Computed values

According to LDA+SOC, trigonal RhTeBr (space group P3m1, #156) has an elastic constant C13 of 23.56 GPa, an elastic constant C33 of 26.82 GPa, an elastic constant C44 of 13.13 GPa and a Poisson's ratio (Hill average) of 0.288.

According to DFT (PBEsol), tetragonal Hf₂CrN₃ (space group I4/mmm, #139) has an elastic constant C13 of 122.2 GPa, an elastic constant C33 of 507.0 GPa, an elastic constant C44 of 115.4 GPa, a largest spin moment on one atom of 2.294 μB, a Poisson's ratio (Hill average) of 0.248 and a longitudinal speed of sound in a polycrystal of 6.204 km/s.